DFT (PBEsol) gives a neutral tellurium vacancy in Ti2Te in I4/mmm, tetragonal (supercell of 27 atoms) a near-Fermi-level density of states (DOS, window half-width ≈ 0.4 eV) of 1.091 states/eV per atom.